{"formula": "Sn3Ge4", "sg": "P1, #1", "case": "In on the Sn site (site 2 of 6), 1/12 substitution", "xc": "DFT (LDA)", "density of electronic states g(E) within roughly 0.4 eV on either side of the Fermi level [states/eV per atom]": 0.149}
{"formula": "In2Se", "sg": "P63/mmc", "case": "Cd substituting for In, 1 in 16", "xc": "TM", "density of electronic states g(E) within roughly 0.4 eV on either side of the Fermi level [states/eV per atom]": 0.270}